Relaxed structures from a DFT study of an ordered monolayer of the phosphonic acid C12H11O3P (R-PO(OH)2 → RPO3H* + ½ H2, R = biphenyl-4-yl) on bare Ni(111)

They can include metastable forms, forms that only their symmetry keeps from distorting, and reference structures, such as a clean host or a free molecule. Many lattices were held, and may come from another functional. Learned potentials proposed many of the starting structures, and made any amorphous part.

A slab (24 C, 20 H, 32 Ni, 6 O and 2 P atoms, net moment 20.6 μB), relaxed in rev-vdW-DF2 with the first 16 atoms held:
84
Lattice="-1.2251 6.366 0 -6.1257 -2.122 0 0 0 36" pbc="T T F"
Ni -6.126 -0.707 1
Ni -3.675 -0.707 1
Ni -4.901 1.415 1
Ni -2.45 1.415 1
Ni -6.126 3.537 1
Ni -3.675 3.537 1
Ni -1.225 3.537 1
Ni -2.45 5.659 1
Ni -4.901 -1.415 3.001
Ni -6.126 0.707 3.001
Ni -3.675 0.707 3.001
Ni -1.225 0.707 3.001
Ni -4.901 2.829 3.001
Ni -2.45 2.829 3.001
Ni -3.675 4.951 3.001
Ni -1.225 4.951 3.001
Ni -4.905 0.008 5.004
Ni -2.437 0.01 5.049
Ni -6.105 2.13 5.043
Ni -3.669 2.106 5.044
Ni -1.231 2.115 5.006
Ni -4.913 4.238 5.019
Ni -2.457 4.249 4.995
Ni -1.225 6.346 5.046
Ni -1.222 3.53 6.932
Ni -6.125 -0.713 6.969
Ni -3.689 -0.709 6.958
Ni -3.683 3.533 6.967
Ni -4.904 1.392 7.109
Ni -2.416 1.438 7.144
Ni -6.125 3.548 7.147
Ni -2.479 5.628 7.092
O -4.85 1.265 9.019
O -2.592 5.164 9.022
O -2.345 1.721 9.131
O -6.275 3.676 9.081
H -2.552 -0.801 9.733
H -1.553 2.914 9.8
P -3.588 1.128 9.869
P -1.279 5.138 9.873
O -3.349 -0.376 10.243
O -1.076 3.649 10.327
H -5.961 -0.527 10.657
H -4.745 3.707 10.755
C -3.776 1.909 11.471
C -1.421 5.98 11.452
C -6.155 -1.12 11.552
C -4.358 3.172 11.624
H -2.827 0.268 12.512
C -3.295 1.248 12.612
H -1.744 4.159 12.571
C -1.633 5.242 12.626
C -6.215 -0.489 12.793
H -6.088 0.594 12.813
C -4.46 3.754 12.885
H -4.94 4.731 12.949
C -3.396 1.839 13.865
C -1.683 5.878 13.862
C -0.308 0.907 13.982
C -3.972 3.111 14.039
H -6.187 1.467 14.567
H -3.811 -0.821 14.713
H -3.003 1.294 14.722
H -1.848 5.26 14.745
C -0.386 1.572 15.31
C -6.352 0.843 15.446
C -4.05 3.734 15.383
C -4.639 4.999 15.567
H -0.758 -0.247 16.446
H -3.043 2.126 16.444
C -0.608 0.832 16.488
C -3.546 3.089 16.528
C -6.382 1.459 16.697
C -3.526 -0.794 16.831
H -6.248 2.54 16.768
H -4.011 0.178 16.938
C -0.633 1.446 17.74
C -3.667 3.656 17.795
C -6.569 0.701 17.855
C -4.279 4.898 17.959
H -0.797 0.833 18.63
H -3.273 3.116 18.66
H -6.581 1.186 18.835
H -3.161 -1.025 18.952

A slab (24 C, 20 H, 32 Ni, 6 O and 2 P atoms, net moment 21.2 μB), relaxed in rev-vdW-DF2 with the first 16 atoms held:
84
Lattice="-7.3508 4.244 0 -2.4503 -4.244 0 0 0 36" pbc="T T F"
Ni -2.45 -2.829 1
Ni -6.126 -0.707 1
Ni -3.675 -0.707 1
Ni -1.225 -0.707 1
Ni -7.351 1.415 1
Ni -4.901 1.415 1
Ni -2.45 1.415 1
Ni -6.126 3.537 1
Ni -4.901 -1.415 3.001
Ni -2.45 -1.415 3.001
Ni -8.576 0.707 3.001
Ni -6.126 0.707 3.001
Ni -3.675 0.707 3.001
Ni -1.225 0.707 3.001
Ni -7.351 2.829 3.001
Ni -4.901 2.829 3.001
Ni -2.444 -4.228 5.007
Ni -3.669 -2.12 5.042
Ni -1.221 -2.116 4.978
Ni -7.355 -0.019 5.028
Ni -4.911 -0.009 5.049
Ni -2.461 0.014 5.014
Ni -6.115 2.117 5.007
Ni -6.113 -2.126 5.068
Ni -1.224 -0.697 6.928
Ni -7.351 1.404 6.934
Ni -2.383 -2.819 7.039
Ni -3.68 -0.691 7.034
Ni -4.899 1.403 7.034
Ni -6.188 3.518 7.041
Ni -4.86 -2.825 7.091
Ni -6.165 -0.706 7.093
O -1.928 -2.571 9.006
O -6.655 3.254 9.007
O -3.6 -0.67 9.148
O -4.961 1.383 9.105
O -4.492 -2.974 9.185
O -6.532 -0.558 9.2
H -2.898 0.074 9.315
H -5.647 0.64 9.313
P -3.261 -2.161 9.605
P -5.312 2.87 9.599
C -3.168 -2.062 11.394
H -7.412 1.857 11.361
C -5.412 2.698 11.379
H -3.433 0.094 11.516
H -0.44 0.049 11.609
H -5.864 -0.792 11.703
C -6.556 2.148 11.98
C -2.992 -3.24 12.131
C -3.294 -0.839 12.07
C -6.763 -1.197 12.172
C -6.605 1.991 13.366
C -2.97 -3.2 13.522
C -3.255 -0.804 13.464
C -6.824 -1.347 13.555
H -7.505 1.575 13.828
H -3.359 0.156 13.978
H -0.4 0.115 14.085
C -3.108 -1.984 14.208
H -5.968 -1.049 14.165
C -5.523 2.383 14.173
C -3.129 -1.957 15.696
C -5.59 2.317 15.659
H -5.28 0.178 15.805
H -2.676 1.463 15.837
H -1.134 -1.14 15.906
H -8.335 0.207 15.868
C -4.261 -2.409 16.392
C -2.028 -1.492 16.429
C -8.227 -0.745 16.394
C -5.438 1.11 16.354
C -4.295 -2.387 17.787
C -2.056 -1.483 17.824
C -8.272 -0.772 17.788
C -5.47 1.084 17.75
H -5.343 0.132 18.269
H -8.422 0.162 18.334
H -2.741 1.507 18.304
H -1.185 -1.12 18.373
C -3.191 -1.926 18.506
C -5.665 2.264 18.47
H -3.215 -1.911 19.599
H -5.694 2.242 19.563

A slab (24 C, 20 H, 32 Ni, 6 O and 2 P atoms, net moment 21.1 μB), relaxed in rev-vdW-DF2 with the first 16 atoms held:
84
Lattice="-7.3508 4.244 0 -2.4503 -4.244 0 0 0 36" pbc="T T F"
Ni -2.45 -2.829 1
Ni -6.126 -0.707 1
Ni -3.675 -0.707 1
Ni -1.225 -0.707 1
Ni -7.351 1.415 1
Ni -4.901 1.415 1
Ni -2.45 1.415 1
Ni -6.126 3.537 1
Ni -4.901 -1.415 3.001
Ni -2.45 -1.415 3.001
Ni -8.576 0.707 3.001
Ni -6.126 0.707 3.001
Ni -3.675 0.707 3.001
Ni -1.225 0.707 3.001
Ni -7.351 2.829 3.001
Ni -4.901 2.829 3.001
Ni -3.67 -2.103 5.016
Ni -7.346 -0.009 5.042
Ni -4.907 -0.006 5.045
Ni -2.45 -0.007 5.038
Ni -0.007 -0.004 5.04
Ni -8.573 2.119 5.001
Ni -6.12 2.139 5.013
Ni -3.674 2.121 5.004
Ni -4.877 -2.825 6.957
Ni -2.461 -2.826 6.976
Ni -7.324 1.415 6.957
Ni -4.91 1.417 6.979
Ni -8.582 -0.67 7.103
Ni -6.144 -0.74 7.095
Ni -3.686 -0.665 7.124
Ni -1.249 -0.736 7.067
O -6.228 -1.257 9.012
O -1.354 -1.248 8.974
O -8.73 -0.38 9.106
O -3.83 -0.366 9.147
H -7.51 0.701 9.501
H -2.563 0.692 9.528
O -6.801 1.425 9.544
O -4.31 -2.826 9.594
P -4.873 -1.333 9.716
P -7.35 2.927 9.669
H -5.277 1.081 11.389
C -7.545 3.231 11.426
H -2.207 -1.809 11.471
C -5.056 -1.071 11.489
H -8.012 -0.177 11.708
H -2.408 1.062 11.937
C -5.254 0.205 12.042
C -1.386 -1.391 12.061
C -8.951 -0.471 12.187
C -5.03 -2.183 12.342
C -1.52 -1.244 13.441
C -5.422 0.356 13.419
C -9.1 -0.31 13.565
C -5.215 -2.027 13.713
H -5.573 1.357 13.833
H -2.455 -1.546 13.923
H -8.281 0.124 14.145
C -0.477 -0.708 14.213
C -5.404 -0.758 14.275
H -2.751 1.336 14.357
H -3.314 -2.691 15.721
C -0.617 -0.598 15.693
C -5.562 -0.616 15.75
H -5.107 2.788 15.797
H -7.726 1.519 16.024
H -3.585 0.212 16.063
C -3.275 -3.605 16.319
C -6.741 -1.033 16.388
C -4.521 -0.1 16.535
C -7.901 2.493 16.49
C -3.443 -3.524 17.703
C -6.883 -0.915 17.771
C -4.655 0.001 17.92
C -8.045 2.575 17.876
H -3.623 -2.55 18.163
H -5.365 3.008 18.241
C -5.839 -0.4 18.542
C -0.927 -0.434 18.485
H -3.827 0.401 18.509
H -7.986 1.663 18.474
H -1.054 -0.372 19.569
H -5.947 -0.314 19.626

A slab (24 C, 20 H, 32 Ni, 6 O and 2 P atoms, net moment 20.7 μB), relaxed in rev-vdW-DF2 with the first 16 atoms held:
84
Lattice="-1.2251 6.366 0 -6.1257 -2.122 0 0 0 36" pbc="T T F"
Ni -6.126 -0.707 1
Ni -3.675 -0.707 1
Ni -4.901 1.415 1
Ni -2.45 1.415 1
Ni -6.126 3.537 1
Ni -3.675 3.537 1
Ni -1.225 3.537 1
Ni -2.45 5.659 1
Ni -4.901 -1.415 3.001
Ni -6.126 0.707 3.001
Ni -3.675 0.707 3.001
Ni -1.225 0.707 3.001
Ni -4.901 2.829 3.001
Ni -2.45 2.829 3.001
Ni -3.675 4.951 3.001
Ni -1.225 4.951 3.001
Ni -4.905 0.009 5.003
Ni -2.441 0.009 5.025
Ni -3.668 2.113 5.041
Ni -1.221 2.121 5.009
Ni -4.9 4.238 5.009
Ni -2.459 4.243 5.023
Ni -1.228 6.355 5.019
Ni -6.109 2.133 5.053
Ni -3.674 -0.699 6.937
Ni -6.123 -0.715 6.985
Ni -3.705 3.531 7.023
Ni -1.218 3.532 6.965
Ni -4.913 1.371 7.081
Ni -2.401 1.41 7.066
Ni -6.148 3.556 7.063
Ni -2.476 5.636 7.061
O -6.434 4.344 8.918
O -2.167 1.602 9.031
O -3.865 3.511 9.021
O -4.694 1.144 9.095
O -2.623 5.521 9.222
H -3.175 4.549 9.268
P -3.516 2.078 9.539
H -5.928 1.596 9.569
P -1.163 5.565 9.797
O -6.869 1.946 9.926
H -5.696 -0.248 11.088
H -4.545 4.158 11.236
C -3.563 2.23 11.325
C -1.192 6.15 11.488
H -2.6 0.335 11.739
C -5.865 -1.005 11.859
C -4.138 3.381 11.887
C -3.035 1.242 12.166
H -1.551 4.137 12.198
C -1.416 5.183 12.479
C -5.842 -0.656 13.212
C -4.171 3.547 13.268
H -5.661 0.386 13.491
C -3.04 1.432 13.548
H -4.609 4.454 13.693
C -1.426 5.545 13.817
C -3.602 2.587 14.116
C -6.07 -1.621 14.212
H -2.602 0.671 14.197
H -1.598 4.779 14.576
H -4.361 0.063 15.49
C -3.593 2.819 15.582
C -6.018 -1.313 15.655
H -1.439 2.935 15.744
H -5.74 2.736 15.759
H -1.532 -0.516 16.177
C -5.061 -0.427 16.172
C -4.799 2.895 16.291
C -2.389 3 16.279
C -0.765 0.167 16.554
C -4.966 -0.197 17.544
C -2.396 3.28 17.647
C -4.805 3.137 17.663
C -0.682 0.411 17.923
H -4.198 0.48 17.923
H -5.755 3.173 18.197
H -1.448 3.443 18.163
C -3.603 3.345 18.343
C -5.843 -0.834 18.423
H -1.386 -0.083 18.598
H -3.609 3.555 19.416
H -5.773 -0.648 19.498

A slab (24 C, 20 H, 32 Ni, 6 O and 2 P atoms, net moment 20.7 μB), relaxed in rev-vdW-DF2 with the first 16 atoms held:
84
Lattice="-1.2251 6.366 0 -6.1257 -2.122 0 0 0 36" pbc="T T F"
Ni -6.126 -0.707 1
Ni -3.675 -0.707 1
Ni -4.901 1.415 1
Ni -2.45 1.415 1
Ni -6.126 3.537 1
Ni -3.675 3.537 1
Ni -1.225 3.537 1
Ni -2.45 5.659 1
Ni -4.901 -1.415 3.001
Ni -6.126 0.707 3.001
Ni -3.675 0.707 3.001
Ni -1.225 0.707 3.001
Ni -4.901 2.829 3.001
Ni -2.45 2.829 3.001
Ni -3.675 4.951 3.001
Ni -1.225 4.951 3.001
Ni -6.118 -2.107 5.001
Ni -2.468 -0.014 5.006
Ni -3.69 2.12 5.011
Ni -1.214 2.116 5.013
Ni -4.892 4.243 5.035
Ni -2.438 4.237 4.986
Ni -4.89 0.007 5.1
Ni -6.125 2.1 5.062
Ni -2.455 1.373 6.927
Ni -2.442 5.678 6.94
Ni -6.148 3.535 6.969
Ni -3.659 3.562 6.991
Ni -6.143 -0.692 7.077
Ni -3.656 -0.727 7.148
Ni -1.244 3.545 7.052
Ni -4.886 1.453 7.174
O -2.612 3.424 8.737
O -3.651 -1.122 9.102
O -6.167 -0.614 9.054
O -4.662 1.909 9.231
H -1.341 1.304 9.531
H -5.843 2.78 9.508
O -6.646 3.433 9.594
P -5.008 -1.401 9.719
P -3.273 2.397 9.693
O -2.335 1.155 9.839
H -1.321 3.72 11.308
C -3.376 3.048 11.366
C -5.077 -1.025 11.469
H -3.178 -0.016 11.594
H -0.872 0.109 11.674
H -5.408 2.422 11.773
C -2.205 3.572 11.936
C -4.063 -0.339 12.145
C -6.21 -1.45 12.181
C -4.493 2.851 12.187
C -2.15 3.865 13.294
C -4.185 -0.08 13.508
C -0.199 0.94 13.538
C -4.44 3.173 13.54
H -1.207 4.219 13.716
H -3.393 0.481 14.009
H -1.085 0.583 14.066
H -5.338 3.039 14.147
C -3.268 3.672 14.132
C -5.318 -0.485 14.236
H -1.5 5.314 15.447
C -3.208 3.978 15.581
C -5.458 -0.21 15.685
H -1.496 1.758 15.694
H -3.333 0.019 16.077
H -4.883 2.705 16.126
C -2.227 4.839 16.109
C -0.599 1.91 16.297
C -4.339 0.037 16.502
C -4.122 3.402 16.484
C -2.16 5.11 17.475
C -0.743 2.125 17.665
C -4.06 3.678 17.848
H -1.383 5.781 17.85
C -4.484 0.266 17.869
H -1.742 2.119 18.104
C -3.079 4.534 18.352
C -5.748 0.244 18.461
H -3.594 0.446 18.477
H -4.785 3.212 18.52
H -3.028 4.747 19.423
H -5.859 0.416 19.535

A slab (24 C, 20 H, 40 Ni, 6 O and 2 P atoms, net moment 25.9 μB), relaxed in rev-vdW-DF2 with the first 20 atoms held:
92
Lattice="1.2251 10.61 0 -4.9006 0 0 0 0 36" pbc="T T F"
Ni -2.45 1.415 1
Ni 0 1.415 1
Ni -3.675 3.537 1
Ni -1.225 3.537 1
Ni -2.45 5.659 1
Ni 0 5.659 1
Ni -3.675 7.781 1
Ni -1.225 7.781 1
Ni -2.45 9.903 1
Ni 0 9.903 1
Ni -3.675 0.707 3.001
Ni -1.225 0.707 3.001
Ni -2.45 2.829 3.001
Ni 0 2.829 3.001
Ni -3.675 4.951 3.001
Ni -1.225 4.951 3.001
Ni -2.45 7.073 3.001
Ni 0 7.073 3.001
Ni -3.675 9.195 3.001
Ni -1.225 9.195 3.001
Ni -3.674 2.114 4.977
Ni -1.223 2.129 5.02
Ni -0.006 4.233 5.011
Ni -3.673 6.36 5.039
Ni -1.244 6.35 5.011
Ni -0.005 8.482 5.007
Ni -1.231 10.598 5.001
Ni -2.436 4.245 5.051
Ni -2.464 8.466 5.066
Ni -3.669 10.579 5.057
Ni 0.019 1.426 6.977
Ni -2.453 1.451 6.959
Ni -3.664 3.509 6.957
Ni -0.014 5.611 6.951
Ni -1.233 7.731 6.98
Ni 0.005 9.98 7.025
Ni -2.489 5.65 7.138
Ni -3.703 7.814 7.082
Ni -2.444 9.926 7.107
Ni -1.194 3.51 7.159
O -0.028 7.676 8.74
O -1.251 9.933 8.749
O -1.008 3.628 9.203
O -2.622 5.653 9.179
H -4.369 3.573 9.608
P -0.812 8.71 9.602
H -0.293 0.433 9.827
O -3.416 3.293 9.849
H -2.286 7.077 9.812
P -2.216 4.326 9.852
O -2.023 7.96 10.26
C 0.924 10.519 10.789
C 0.142 9.365 10.959
C -1.791 4.672 11.565
H -3.841 1.298 11.676
H -0.195 3.21 11.656
C -4.436 0.396 11.843
H -3.323 6.187 11.843
C -0.726 4.002 12.185
C 0.145 8.711 12.199
C -2.474 5.663 12.289
H -0.467 7.817 12.344
H -2.281 1.476 13.07
C -3.216 10.375 13.104
C 0.906 9.211 13.251
C -0.301 4.37 13.458
C -2.064 6.006 13.574
H -4.319 3.876 13.873
C -2.638 1.239 14.077
H -2.626 6.769 14.116
C -0.94 5.402 14.171
H 0.884 8.685 14.208
C -3.706 0.338 14.256
H -1.172 2.511 15.004
C -2 1.82 15.172
H -1.339 7.835 15.352
C -0.411 5.872 15.471
C -4.091 0.032 15.576
H -3.713 9.977 15.755
H -4.216 4.05 15.934
C -0.7 7.169 15.939
C 0.441 5.067 16.253
C -2.402 1.513 16.475
C -3.447 0.608 16.67
C -0.157 7.643 17.132
H -1.894 1.971 17.327
C -3.908 5.545 17.441
H -0.4 8.656 17.466
H -3.781 0.362 17.682
C 0.698 6.836 17.887
H -3.239 4.904 18.019
H -3.764 7.21 18.815

A slab (24 C, 20 H, 40 Ni, 6 O and 2 P atoms, net moment 25.3 μB), relaxed in rev-vdW-DF2 with the first 20 atoms held:
92
Lattice="-12.2514 0 0 0 -4.244 0 0 0 36" pbc="T T F"
Ni -9.801 -2.829 1
Ni -7.351 -2.829 1
Ni -4.901 -2.829 1
Ni -2.45 -2.829 1
Ni 0 -2.829 1
Ni -11.026 -0.707 1
Ni -8.576 -0.707 1
Ni -6.126 -0.707 1
Ni -3.675 -0.707 1
Ni -1.225 -0.707 1
Ni -11.026 -3.537 3.001
Ni -8.576 -3.537 3.001
Ni -6.126 -3.537 3.001
Ni -3.675 -3.537 3.001
Ni -1.225 -3.537 3.001
Ni -9.801 -1.415 3.001
Ni -7.351 -1.415 3.001
Ni -4.901 -1.415 3.001
Ni -2.45 -1.415 3.001
Ni 0 -1.415 3.001
Ni -9.792 -4.242 5.01
Ni -7.363 -4.229 5.043
Ni -4.9 -4.241 4.991
Ni -0.009 -4.239 5.017
Ni -11.026 -2.118 4.991
Ni -6.134 -2.117 5.016
Ni -3.666 -2.122 5.012
Ni -1.239 -2.107 5.044
Ni -2.433 -4.229 5.056
Ni -8.558 -2.105 5.057
Ni -12.236 -2.819 6.978
Ni -9.827 -2.821 6.965
Ni -4.902 -2.821 6.978
Ni -11.028 -0.698 6.977
Ni -6.11 -0.696 6.978
Ni -3.701 -0.7 6.97
Ni -7.327 -2.812 7.114
Ni -2.482 -2.823 7.111
Ni -8.61 -0.698 7.108
Ni -1.198 -0.692 7.117
O -7.046 -2.994 9.041
O -0.864 -0.894 9.044
O -2.631 -2.75 9.074
O -8.849 -0.569 9.061
H -3.011 -3.936 9.805
H -9.189 -1.768 9.818
P -8.151 -3.669 9.859
P -1.962 -1.585 9.857
O -9.281 -2.677 10.316
O -3.129 -0.614 10.274
H -5.451 -0.192 10.56
H -11.492 -1.725 10.871
C -1.279 -2.221 11.382
C -6.093 -0.393 11.42
C -7.462 -0.109 11.357
C -12.153 -2.162 11.621
H -3.193 -2.849 12.197
C -2.114 -2.784 12.359
H -9.346 -0.18 12.43
C -8.274 -0.393 12.466
H -4.474 -1.155 12.583
C -5.544 -0.942 12.575
C -11.621 -2.671 12.804
H -10.54 -2.608 12.938
C -1.575 -3.287 13.536
C -7.719 -0.95 13.612
C -6.343 -1.24 13.694
C -0.188 -3.26 13.787
H -2.263 -3.7 14.274
H -3.743 -1.155 14.545
H -8.368 -1.134 14.471
H -9.849 -3.146 14.715
C -5.763 -1.841 14.918
C -11.879 -3.845 15.033
C -4.393 -1.721 15.216
C -10.518 -3.713 15.366
H -7.627 -2.699 15.606
H -1.498 -0.473 15.708
C -6.566 -2.559 15.823
C -0.439 -0.327 15.927
C -3.852 -2.296 16.365
C -9.996 -0.043 16.525
H -2.783 -2.195 16.571
H -8.932 -4.176 16.752
C -6.029 -3.126 16.977
C -12.174 -0.891 17.091
C -4.666 -2.999 17.255
C -10.819 -0.757 17.397
H -6.672 -3.694 17.655
H -0.58 -1.458 17.755
H -4.241 -3.457 18.151
H -10.407 -1.215 18.299

A slab (24 C, 20 H, 40 Ni, 6 O and 2 P atoms, net moment 26 μB), relaxed in rev-vdW-DF2 with the first 20 atoms held:
92
Lattice="-7.3508 -4.244 0 1.2251 -6.366 0 0 0 36" pbc="T T F"
Ni -6.126 -9.195 1
Ni -4.901 -7.073 1
Ni -2.45 -7.073 1
Ni -6.126 -4.951 1
Ni -3.675 -4.951 1
Ni -1.225 -4.951 1
Ni -4.901 -2.829 1
Ni -2.45 -2.829 1
Ni 0 -2.829 1
Ni -1.225 -0.707 1
Ni -6.126 -7.781 3.001
Ni -3.675 -7.781 3.001
Ni -4.901 -5.659 3.001
Ni -2.45 -5.659 3.001
Ni 0 -5.659 3.001
Ni -6.126 -3.537 3.001
Ni -3.675 -3.537 3.001
Ni -1.225 -3.537 3.001
Ni -2.45 -1.415 3.001
Ni 0 -1.415 3.001
Ni -4.889 -8.484 5.043
Ni -6.118 -6.379 5.019
Ni -3.695 -6.377 5.036
Ni -1.236 -6.36 5.02
Ni -0.008 -4.257 5.019
Ni -4.895 -4.234 5.017
Ni -3.668 -2.139 5.05
Ni -1.229 -2.132 5.002
Ni 0.002 -0.004 4.984
Ni -2.442 -4.243 5.053
Ni -6.123 -9.226 6.969
Ni -2.459 -7.068 6.981
Ni -6.13 -4.953 6.972
Ni -3.676 -4.963 6.988
Ni 0.007 -2.825 6.972
Ni -1.207 -0.711 6.961
Ni -1.213 -4.989 7.121
Ni -4.887 -2.844 7.096
Ni -2.421 -2.801 7.105
Ni -4.931 -7.05 7.161
O -1.924 -2.551 9.019
O -3.673 -9.138 9.055
O -5.334 -7.181 9.12
O -1.077 -4.995 9.121
H 0.311 -5.174 9.5
O -6.029 -9.652 9.62
P -4.928 -8.522 9.729
H -4.06 -3.786 9.716
P -1.889 -3.862 9.808
O -3.333 -4.438 10.071
H -0.909 -1.465 11.233
H -4.002 -6.273 11.391
C -1.135 -3.608 11.414
C -4.494 -8.382 11.459
H -6.072 -4.126 11.808
H -1.181 -5.731 11.863
C -0.781 -2.335 11.884
C -4.002 -7.184 11.997
C -4.485 -9.552 12.234
C -0.937 -4.73 12.234
C -0.278 -2.189 13.178
C -3.496 -7.167 13.298
C -0.424 -4.573 13.515
C -5.202 -3.156 13.528
H -0.038 -1.188 13.551
H -3.125 -6.227 13.718
C -0.111 -3.3 14.023
C -3.467 -8.336 14.08
H -0.241 -5.452 14.137
H -5.159 -4.077 14.113
H -1.198 -7.126 14.917
H -5.551 -5.86 14.995
C -2.899 -8.34 15.445
C 0.353 -3.159 15.42
C -1.712 -7.644 15.729
C -6.019 -6.462 15.776
H -0.985 -4.681 16.188
H -4.467 -9.57 16.29
C -0.19 -3.971 16.432
C -3.523 -9.053 16.482
C -1.162 -7.657 17.01
C -5.594 -6.332 17.098
H -0.219 -7.138 17.202
H -4.808 -5.614 17.344
C 0.232 -3.841 17.755
C -4.202 -2.694 17.766
C -3.021 -1.999 18.034
C -6.146 -7.142 18.093
H -0.216 -4.472 18.527
H -4.714 -3.236 18.566
H -2.588 -2.015 19.037
H -5.806 -7.048 19.128

A slab (24 C, 20 H, 40 Ni, 6 O and 2 P atoms, net moment 26 μB), relaxed in rev-vdW-DF2 with the first 20 atoms held:
92
Lattice="-7.3508 -4.244 0 1.2251 -6.366 0 0 0 36" pbc="T T F"
Ni -6.126 -9.195 1
Ni -4.901 -7.073 1
Ni -2.45 -7.073 1
Ni -6.126 -4.951 1
Ni -3.675 -4.951 1
Ni -1.225 -4.951 1
Ni -4.901 -2.829 1
Ni -2.45 -2.829 1
Ni 0 -2.829 1
Ni -1.225 -0.707 1
Ni -6.126 -7.781 3.001
Ni -3.675 -7.781 3.001
Ni -4.901 -5.659 3.001
Ni -2.45 -5.659 3.001
Ni 0 -5.659 3.001
Ni -6.126 -3.537 3.001
Ni -3.675 -3.537 3.001
Ni -1.225 -3.537 3.001
Ni -2.45 -1.415 3.001
Ni 0 -1.415 3.001
Ni -4.919 -8.497 5.031
Ni -2.463 -8.482 5.014
Ni -6.12 -6.352 5.017
Ni -1.231 -6.382 5.028
Ni -4.894 -4.26 5.046
Ni -2.455 -4.254 5
Ni 0.006 -4.254 5.01
Ni -1.225 -2.122 4.989
Ni -3.666 -6.364 5.051
Ni -7.345 -4.242 5.05
Ni -3.682 -9.188 6.976
Ni -4.901 -7.079 6.985
Ni -1.219 -4.945 6.964
Ni -2.439 -2.836 6.954
Ni -0.005 -2.83 6.963
Ni -1.225 -0.745 7.012
Ni -6.154 -9.16 7.13
Ni -2.447 -7.11 7.122
Ni -6.107 -4.959 7.089
Ni -3.644 -4.924 7.107
O -3.182 -4.704 9.034
O 0.813 -4.97 9.095
O -6.119 -4.824 9.057
O -2.354 -7.154 9.153
H -0.96 -7.25 9.433
O -1.15 -1.083 9.406
P 1.175 -6.334 9.672
H -5.341 -5.909 9.699
P -3.181 -6.018 9.814
O -4.635 -6.595 10.022
H -2.301 -3.616 11.265
H -5.408 -8.371 11.416
C -7.1 -4.12 11.433
C -2.497 -5.758 11.452
H -0.097 -1.995 11.745
H -2.546 -7.876 11.921
C -2.185 -4.478 11.93
C -5.436 -9.286 12.015
C -7.126 -5.296 12.199
C -2.326 -6.87 12.293
C -1.747 -4.312 13.245
C -5.012 -9.274 13.343
C -6.707 -5.27 13.525
C -1.882 -6.695 13.597
H -1.538 -3.305 13.619
H -4.672 -8.334 13.79
H -6.691 -6.195 14.106
C -1.607 -5.414 14.107
C -6.242 -4.082 14.117
H -1.724 -7.566 14.237
H 0.253 -3.708 15.144
H -4.023 -2.867 15.068
C -1.208 -5.253 15.522
C -5.747 -4.086 15.511
C -0.248 -4.304 15.91
C -4.578 -3.386 15.854
H -2.574 -6.77 16.248
H -0.003 -1.073 16.279
C -1.794 -6.054 16.519
C -6.422 -4.796 16.517
C 0.119 -4.161 17.247
C -4.093 -3.394 17.161
H -3.162 -2.873 17.399
H -6.458 -7.682 17.519
C -5.943 -4.797 17.828
C -1.429 -5.909 17.857
C -0.472 -4.962 18.227
C -4.778 -4.098 18.154
H -1.91 -6.531 18.617
H -6.494 -5.334 18.603
H -4.399 -4.11 19.179
H -0.179 -4.854 19.274

A slab (12 C, 10 H, 24 Ni, 3 O and 1 P atoms, net moment 15 μB), relaxed in rev-vdW-DF2 with the first 12 atoms held:
50
Lattice="-7.3508 0 0 0 -4.244 0 0 0 36" pbc="T T F"
Ni -4.901 -2.829 1
Ni -2.45 -2.829 1
Ni 0 -2.829 1
Ni -6.126 -0.707 1
Ni -3.675 -0.707 1
Ni -1.225 -0.707 1
Ni -6.126 -3.537 3.001
Ni -3.675 -3.537 3.001
Ni -1.225 -3.537 3.001
Ni -4.901 -1.415 3.001
Ni -2.45 -1.415 3.001
Ni 0 -1.415 3.001
Ni -7.332 -4.243 5.034
Ni -2.451 -4.238 5.005
Ni -6.112 -2.107 5.047
Ni -3.679 -2.12 5.002
Ni -1.221 -2.116 5.001
Ni -4.915 -4.234 5.054
Ni -2.42 -2.822 6.997
Ni -0.02 -2.812 6.986
Ni -3.64 -0.703 6.978
Ni -1.231 -0.698 7.004
Ni -4.873 -2.822 7.058
Ni -6.159 -0.682 7.16
O -4.344 -2.512 8.897
O -6.138 -0.706 9.158
H -2.736 -0.529 9.776
P -5.304 -1.808 9.872
H -6.338 -3.701 10.017
O -6.301 -2.82 10.554
C -3.083 -0.499 10.815
C -4.316 -1.075 11.163
H -1.361 -3.647 11.475
C -2.297 -4.124 11.78
C -4.744 -1.026 12.496
H -5.696 -1.484 12.781
C -2.71 -4.074 13.126
H -7.342 -3.796 13.125
C -3.947 -0.415 13.46
C -0.468 -3.358 14.004
C -1.865 -3.431 14.155
H -4.279 -0.42 14.501
H -5.942 -2.709 14.834
C -7.026 -2.746 14.974
C -2.432 -2.872 15.315
H -3.516 -2.889 15.449
C -0.254 -2.189 16.117
C -1.64 -2.254 16.281
H -6.985 -1.694 16.867
H -2.107 -1.808 17.162

A slab (12 C, 10 H, 24 Ni, 3 O and 1 P atoms, net moment 15 μB), relaxed in rev-vdW-DF2 with the first 12 atoms held:
50
Lattice="-7.3508 0 0 0 -4.244 0 0 0 36" pbc="T T F"
Ni -4.901 -2.829 1
Ni -2.45 -2.829 1
Ni 0 -2.829 1
Ni -6.126 -0.707 1
Ni -3.675 -0.707 1
Ni -1.225 -0.707 1
Ni -6.126 -3.537 3.001
Ni -3.675 -3.537 3.001
Ni -1.225 -3.537 3.001
Ni -4.901 -1.415 3.001
Ni -2.45 -1.415 3.001
Ni 0 -1.415 3.001
Ni -4.9 -4.222 5.031
Ni -2.448 -4.243 5.004
Ni -6.134 -2.119 5.029
Ni -3.675 -2.113 5.006
Ni -1.205 -2.129 5.034
Ni -7.335 -4.239 5.053
Ni -4.884 -2.808 7.028
Ni -2.458 -2.825 6.996
Ni -6.144 -0.7 7.027
Ni -3.638 -0.676 7
Ni -1.255 -0.716 6.993
Ni -0.053 -2.86 7.141
O -5.298 -1.42 8.689
O -7.16 -3.091 9.164
H -3.365 -2.587 9.767
P -6.213 -2.032 9.786
H -7.22 -0.086 9.926
O -7.1 -0.955 10.497
C -3.766 -2.885 10.741
C -5.132 -2.728 11.023
H -1.843 -3.481 11.478
C -2.907 -3.395 11.71
C -5.623 -3.107 12.281
H -6.689 -3.019 12.507
H -1.086 -0.965 12.656
C -3.382 -3.756 12.983
C -4.759 -3.615 13.243
C -1.293 -0.714 13.7
C -2.456 -4.238 14.031
H -5.165 -3.928 14.208
H -6.867 -1.698 14.423
C -0.41 -1.131 14.696
C -2.702 -3.952 15.385
H -3.574 -3.353 15.66
C -0.668 -0.841 16.038
C -1.819 -0.127 16.378
H -7.326 -1.176 16.814
H -2.022 -4.124 17.422
